Calculated properties

r2SCAN ΔSCF on r2SCAN+rVV10 geometries gives a C atom (in a molecule with no bond to the surface; bonded to 3 H and C; one of 3 alike) of intact adsorbed (3-aminopropyl)triethoxysilane on low-cristobalite SiO2 (101) facet carrying trimethylsilyloxy groups at 2.4/nm² and OH at 2.4/nm² (coverage 0.61 per nm²) (remark: not checked against measurements; one of several forms of this termination) a core-level C 1s binding-energy shift (relative to C bonded to 3 H and C in gaseous APTES) of -0.28 eV, an initial-state part of the C 1s shift (relative to C bonded to 3 H and C in gaseous APTES) of 0.28 eV and a final-state (screening) part of the C 1s shift (relative to C bonded to 3 H and C in gaseous APTES) of -0.56 eV.